Simulation summary

BeB2O4 (space group R-3), temperature: 300; DFT (r2SCAN); max. principal κ_L (300 K, BTE, r2SCAN) 125.34 W/mK; isotope-pure κ_ph at room temperature, averaged over directions (BTE, r2SCAN) 95.79 W/mK; four-phonon contribution to the total scattering rate of heat-carrying phonons at room temperature (BTE, r2SCAN) 1.8 %; mean free path above which phonons carry half of the heat at room temperature (Boltzmann transport, r²SCAN) 298.0 nm; a-axis lattice thermal conductivity at room temperature (r2SCAN, phonon BTE) 78.47 W/mK; phonon thermal conductivity along b at room temperature from r²SCAN Boltzmann transport calculations 78.47 W/mK
Al2CO (space group I-42d), temperature: 300, grain: 20; r²SCAN+rVV10; max. principal κ_L (300 K, BTE, r2SCAN) 51.00 W/mK; isotope-pure κ_ph at room temperature, averaged over directions (BTE, r2SCAN) 45.68 W/mK; four-phonon contribution to the total scattering rate of heat-carrying phonons at room temperature (BTE, r2SCAN) 5.5 %; mean free path above which phonons carry half of the heat at room temperature (Boltzmann transport, r²SCAN) 40.7 nm; a-axis lattice thermal conductivity at room temperature (r2SCAN, phonon BTE) 42.93 W/mK; phonon thermal conductivity along b at room temperature from r²SCAN Boltzmann transport calculations 42.93 W/mK
VO (vanadium oxide) (space group #194), temperature: 300; DFT (r2SCAN) (remark: without scattering by spins); max. principal κ_L (300 K, BTE, r2SCAN) 62.92 W/mK; isotope-pure κ_ph at room temperature, averaged over directions (BTE, r2SCAN) 61.86 W/mK; a-axis lattice thermal conductivity at room temperature (r2SCAN, phonon BTE) 61.28 W/mK; phonon thermal conductivity along b at room temperature from r²SCAN Boltzmann transport calculations 61.28 W/mK; lattice thermal conductivity along the c axis at room temperature (BTE, r2SCAN) 62.92 W/mK
MgB2C2 (space group #58), temperature: 300; DFT (r2SCAN); max. principal κ_L (300 K, BTE, r2SCAN) 81.77 W/mK; isotope-pure κ_ph at room temperature, averaged over directions (BTE, r2SCAN) 56.23 W/mK; four-phonon contribution to the total scattering rate of heat-carrying phonons at room temperature (BTE, r2SCAN) 4.3 %; mean free path above which phonons carry half of the heat at room temperature (Boltzmann transport, r²SCAN) 22.1 nm; a-axis lattice thermal conductivity at room temperature (r2SCAN, phonon BTE) 52.58 W/mK; phonon thermal conductivity along b at room temperature from r²SCAN Boltzmann transport calculations 12.31 W/mK
ordered In0.5Ga0.5Te0.5Se0.5 (space group #160), temperature: 300; r²SCAN+rVV10; max. principal κ_L (300 K, BTE, r2SCAN) 12.23 W/mK; isotope-pure κ_ph at room temperature, averaged over directions (BTE, r2SCAN) 8.83 W/mK; four-phonon contribution to the total scattering rate of heat-carrying phonons at room temperature (BTE, r2SCAN) 13.4 %; mean free path above which phonons carry half of the heat at room temperature (Boltzmann transport, r²SCAN) 113.7 nm; a-axis lattice thermal conductivity at room temperature (r2SCAN, phonon BTE) 12.23 W/mK; phonon thermal conductivity along b at room temperature from r²SCAN Boltzmann transport calculations 12.23 W/mK
ZnSb2 (zinc antimonide) (space group #14), temperature: 300; DFT (r2SCAN); max. principal κ_L (300 K, BTE, r2SCAN) 8.73 W/mK; isotope-pure κ_ph at room temperature, averaged over directions (BTE, r2SCAN) 6.89 W/mK; four-phonon contribution to the total scattering rate of heat-carrying phonons at room temperature (BTE, r2SCAN) 11.3 %; mean free path above which phonons carry half of the heat at room temperature (Boltzmann transport, r²SCAN) 149.6 nm; a-axis lattice thermal conductivity at room temperature (r2SCAN, phonon BTE) 5.90 W/mK; phonon thermal conductivity along b at room temperature from r²SCAN Boltzmann transport calculations 5.97 W/mK
tetragonal TlInSe2 (space group #140), temperature: 300; r²SCAN+rVV10; max. principal κ_L (300 K, BTE, r2SCAN) 1.49 W/mK; isotope-pure κ_ph at room temperature, averaged over directions (BTE, r2SCAN) 0.75 W/mK; four-phonon contribution to the total scattering rate of heat-carrying phonons at room temperature (BTE, r2SCAN) 31.8 %; mean free path above which phonons carry half of the heat at room temperature (Boltzmann transport, r²SCAN) 4.2 nm; a-axis lattice thermal conductivity at room temperature (r2SCAN, phonon BTE) 0.38 W/mK; phonon thermal conductivity along b at room temperature from r²SCAN Boltzmann transport calculations 0.38 W/mK
CsRb4SnP3 (cesium rubidium tin phosphide) (space group #14); r²SCAN+rVV10; max. principal κ_L (300 K, BTE, r2SCAN) 0.40 W/mK
Rb7NbBi2Sb2 (rubidium niobium bismuth antimonide) (space group #4), temperature: 300; r²SCAN+rVV10; max. principal κ_L (300 K, BTE, r2SCAN) 0.29 W/mK; isotope-pure κ_ph at room temperature, averaged over directions (BTE, r2SCAN) 0.28 W/mK; four-phonon contribution to the total scattering rate of heat-carrying phonons at room temperature (BTE, r2SCAN) 10.1 %; mean free path above which phonons carry half of the heat at room temperature (Boltzmann transport, r²SCAN) 13.8 nm; a-axis lattice thermal conductivity at room temperature (r2SCAN, phonon BTE) 0.27 W/mK; phonon thermal conductivity along b at room temperature from r²SCAN Boltzmann transport calculations 0.29 W/mK
Cs3KRe2N6 (space group C2/m); DFT (r2SCAN); max. principal κ_L (300 K, BTE, r2SCAN) 1.95 W/mK
Pd3Pt5Se8 (palladium platinum selenide) (space group #81), temperature: 300, grain: 50; DFT (r2SCAN); max. principal κ_L (300 K, BTE, r2SCAN) 12.59 W/mK; isotope-pure κ_ph at room temperature, averaged over directions (BTE, r2SCAN) 12.29 W/mK; four-phonon contribution to the total scattering rate of heat-carrying phonons at room temperature (BTE, r2SCAN) 10.6 %; mean free path above which phonons carry half of the heat at room temperature (Boltzmann transport, r²SCAN) 168.0 nm; a-axis lattice thermal conductivity at room temperature (r2SCAN, phonon BTE) 12.59 W/mK; phonon thermal conductivity along b at room temperature from r²SCAN Boltzmann transport calculations 12.59 W/mK
stannite Cu2ZnSiTe4 (space group #121), temperature: 300; DFT (r2SCAN); max. principal κ_L (300 K, BTE, r2SCAN) 9.01 W/mK; isotope-pure κ_ph at room temperature, averaged over directions (BTE, r2SCAN) 8.63 W/mK; four-phonon contribution to the total scattering rate of heat-carrying phonons at room temperature (BTE, r2SCAN) 15.4 %; mean free path above which phonons carry half of the heat at room temperature (Boltzmann transport, r²SCAN) 139.3 nm; a-axis lattice thermal conductivity at room temperature (r2SCAN, phonon BTE) 9.01 W/mK; phonon thermal conductivity along b at room temperature from r²SCAN Boltzmann transport calculations 9.01 W/mK
GdMgRuB6 (gadolinium magnesium ruthenium boride) (space group #55), temperature: 300; DFT (r2SCAN) (remark: without scattering by spins); max. principal κ_L (300 K, BTE, r2SCAN) 40.38 W/mK; isotope-pure κ_ph at room temperature, averaged over directions (BTE, r2SCAN) 35.61 W/mK; a-axis lattice thermal conductivity at room temperature (r2SCAN, phonon BTE) 26.79 W/mK; phonon thermal conductivity along b at room temperature from r²SCAN Boltzmann transport calculations 27.14 W/mK; lattice thermal conductivity along the c axis at room temperature (BTE, r2SCAN) 40.38 W/mK
akimotoite (MgSiO3) (space group #148); DFT (r2SCAN); max. principal κ_L (300 K, BTE, r2SCAN) 28.12 W/mK
MgSiF6 (space group #148), temperature: 300; DFT (r2SCAN); max. principal κ_L (300 K, BTE, r2SCAN) 9.39 W/mK; isotope-pure κ_ph at room temperature, averaged over directions (BTE, r2SCAN) 7.87 W/mK; four-phonon contribution to the total scattering rate of heat-carrying phonons at room temperature (BTE, r2SCAN) 28.2 %; mean free path above which phonons carry half of the heat at room temperature (Boltzmann transport, r²SCAN) 28.9 nm; a-axis lattice thermal conductivity at room temperature (r2SCAN, phonon BTE) 7.03 W/mK; phonon thermal conductivity along b at room temperature from r²SCAN Boltzmann transport calculations 7.03 W/mK
LaSc3Te6 (lanthanum scandium telluride) (space group #12), temperature: 300; DFT (r2SCAN); max. principal κ_L (300 K, BTE, r2SCAN) 3.31 W/mK; isotope-pure κ_ph at room temperature, averaged over directions (BTE, r2SCAN) 2.73 W/mK; four-phonon contribution to the total scattering rate of heat-carrying phonons at room temperature (BTE, r2SCAN) 5.0 %; mean free path above which phonons carry half of the heat at room temperature (Boltzmann transport, r²SCAN) 38.8 nm; a-axis lattice thermal conductivity at room temperature (r2SCAN, phonon BTE) 3.30 W/mK; phonon thermal conductivity along b at room temperature from r²SCAN Boltzmann transport calculations 2.77 W/mK
zinc blende GaN (space group #216), temperature: 300, grain: 1; DFT (r2SCAN); max. principal κ_L (300 K, BTE, r2SCAN) 224.05 W/mK; isotope-pure κ_ph at room temperature, averaged over directions (BTE, r2SCAN) 323.16 W/mK; four-phonon contribution to the total scattering rate of heat-carrying phonons at room temperature (BTE, r2SCAN) 5.8 %; mean free path above which phonons carry half of the heat at room temperature (Boltzmann transport, r²SCAN) 289.7 nm; a-axis lattice thermal conductivity at room temperature (r2SCAN, phonon BTE) 224.05 W/mK; phonon thermal conductivity along b at room temperature from r²SCAN Boltzmann transport calculations 224.05 W/mK; vs lab value: GaN (P63mc): thermal conductivity = 2 W/(cm K) (single crystal, 1e+18 carriers per cm³, in the basal plane, 298 K, n-type, laser flash)
GdLuO3 (gadolinium lutetium oxide) (space group #148), temperature: 300; DFT (r2SCAN) (remark: without scattering by spins); max. principal κ_L (300 K, BTE, r2SCAN) 11.43 W/mK; isotope-pure κ_ph at room temperature, averaged over directions (BTE, r2SCAN) 11.09 W/mK; a-axis lattice thermal conductivity at room temperature (r2SCAN, phonon BTE) 11.43 W/mK; phonon thermal conductivity along b at room temperature from r²SCAN Boltzmann transport calculations 11.43 W/mK; lattice thermal conductivity along the c axis at room temperature (BTE, r2SCAN) 10.29 W/mK
pyrite-type GeN2; DFT (r2SCAN); max. principal κ_L (300 K, BTE, r2SCAN) 77.24 W/mK; r2SCAN gain in phonon thermal conductivity at room temperature with all elements monoisotopic 10.8 %
Ruddlesden-Popper Ba2SnO4 (space group #139); DFT (r2SCAN); max. principal κ_L (300 K, BTE, r2SCAN) 6.70 W/mK
CuZnAuSiTe4 (space group #82); r²SCAN+rVV10; max. principal κ_L (300 K, BTE, r2SCAN) 1.68 W/mK
CdI (cadmium iodide) (space group #194), temperature: 300; r²SCAN+rVV10; max. principal κ_L (300 K, BTE, r2SCAN) 1.23 W/mK; isotope-pure κ_ph at room temperature, averaged over directions (BTE, r2SCAN) 1.01 W/mK; four-phonon contribution to the total scattering rate of heat-carrying phonons at room temperature (BTE, r2SCAN) 25.5 %; mean free path above which phonons carry half of the heat at room temperature (Boltzmann transport, r²SCAN) 28.6 nm; a-axis lattice thermal conductivity at room temperature (r2SCAN, phonon BTE) 1.23 W/mK; phonon thermal conductivity along b at room temperature from r²SCAN Boltzmann transport calculations 1.23 W/mK
HgInAlSe4 (mercury indium aluminum selenide) (space group #82); r²SCAN+rVV10; max. principal κ_L (300 K, BTE, r2SCAN) 1.77 W/mK
Cu4TiSe4 (copper titanium selenide) (space group #160), temperature: 300; DFT (r2SCAN); max. principal κ_L (300 K, BTE, r2SCAN) 2.16 W/mK; isotope-pure κ_ph at room temperature, averaged over directions (BTE, r2SCAN) 1.99 W/mK; four-phonon contribution to the total scattering rate of heat-carrying phonons at room temperature (BTE, r2SCAN) 13.3 %; mean free path above which phonons carry half of the heat at room temperature (Boltzmann transport, r²SCAN) 72.8 nm; a-axis lattice thermal conductivity at room temperature (r2SCAN, phonon BTE) 2.16 W/mK; phonon thermal conductivity along b at room temperature from r²SCAN Boltzmann transport calculations 2.16 W/mK
MgHf(BO3)2 (space group #148), temperature: 300; DFT (r2SCAN); max. principal κ_L (300 K, BTE, r2SCAN) 9.93 W/mK; isotope-pure κ_ph at room temperature, averaged over directions (BTE, r2SCAN) 9.40 W/mK; four-phonon contribution to the total scattering rate of heat-carrying phonons at room temperature (BTE, r2SCAN) 4.0 %; mean free path above which phonons carry half of the heat at room temperature (Boltzmann transport, r²SCAN) 40.0 nm; a-axis lattice thermal conductivity at room temperature (r2SCAN, phonon BTE) 9.93 W/mK; phonon thermal conductivity along b at room temperature from r²SCAN Boltzmann transport calculations 9.93 W/mK
ZnBeS2 (zinc beryllium sulfide) (space group #122), temperature: 300, grain: 20; DFT (r2SCAN); max. principal κ_L (300 K, BTE, r2SCAN) 21.13 W/mK; isotope-pure κ_ph at room temperature, averaged over directions (BTE, r2SCAN) 22.14 W/mK; four-phonon contribution to the total scattering rate of heat-carrying phonons at room temperature (BTE, r2SCAN) 7.4 %; mean free path above which phonons carry half of the heat at room temperature (Boltzmann transport, r²SCAN) 245.1 nm; a-axis lattice thermal conductivity at room temperature (r2SCAN, phonon BTE) 21.13 W/mK; phonon thermal conductivity along b at room temperature from r²SCAN Boltzmann transport calculations 21.13 W/mK
beta-SeO2 (space group Pmc21); r²SCAN+rVV10; max. principal κ_L (300 K, BTE, r2SCAN) 3.33 W/mK
ZrSnO4 (zirconium tin oxide) (space group #13); DFT (r2SCAN); max. principal κ_L (300 K, BTE, r2SCAN) 14.43 W/mK
ZrNb3O6 (space group R-3), temperature: 300, grain: 50; DFT (r2SCAN); max. principal κ_L (300 K, BTE, r2SCAN) 13.82 W/mK; isotope-pure κ_ph at room temperature, averaged over directions (BTE, r2SCAN) 12.30 W/mK; four-phonon contribution to the total scattering rate of heat-carrying phonons at room temperature (BTE, r2SCAN) 2.5 %; mean free path above which phonons carry half of the heat at room temperature (Boltzmann transport, r²SCAN) 119.1 nm; a-axis lattice thermal conductivity at room temperature (r2SCAN, phonon BTE) 11.49 W/mK; phonon thermal conductivity along b at room temperature from r²SCAN Boltzmann transport calculations 11.49 W/mK
InGa2N3 (indium gallium nitride) (space group #36), temperature: 300; r²SCAN+rVV10; max. principal κ_L (300 K, BTE, r2SCAN) 95.82 W/mK; isotope-pure κ_ph at room temperature, averaged over directions (BTE, r2SCAN) 82.93 W/mK; four-phonon contribution to the total scattering rate of heat-carrying phonons at room temperature (BTE, r2SCAN) 4.5 %; mean free path above which phonons carry half of the heat at room temperature (Boltzmann transport, r²SCAN) 270.5 nm; a-axis lattice thermal conductivity at room temperature (r2SCAN, phonon BTE) 95.82 W/mK; phonon thermal conductivity along b at room temperature from r²SCAN Boltzmann transport calculations 55.09 W/mK
Cs2NaInAs2 (cesium sodium indium arsenide) (space group #72), temperature: 300; r²SCAN+rVV10; max. principal κ_L (300 K, BTE, r2SCAN) 1.91 W/mK; isotope-pure κ_ph at room temperature, averaged over directions (BTE, r2SCAN) 1.35 W/mK; four-phonon contribution to the total scattering rate of heat-carrying phonons at room temperature (BTE, r2SCAN) 10.1 %; mean free path above which phonons carry half of the heat at room temperature (Boltzmann transport, r²SCAN) 24.9 nm; a-axis lattice thermal conductivity at room temperature (r2SCAN, phonon BTE) 1.39 W/mK; phonon thermal conductivity along b at room temperature from r²SCAN Boltzmann transport calculations 0.75 W/mK
CaPdO3 (calcium palladium oxide) (space group #63), temperature: 300; DFT (r2SCAN); max. principal κ_L (300 K, BTE, r2SCAN) 38.97 W/mK; isotope-pure κ_ph at room temperature, averaged over directions (BTE, r2SCAN) 24.99 W/mK; four-phonon contribution to the total scattering rate of heat-carrying phonons at room temperature (BTE, r2SCAN) 4.6 %; mean free path above which phonons carry half of the heat at room temperature (Boltzmann transport, r²SCAN) 38.2 nm; a-axis lattice thermal conductivity at room temperature (r2SCAN, phonon BTE) 38.97 W/mK; phonon thermal conductivity along b at room temperature from r²SCAN Boltzmann transport calculations 12.76 W/mK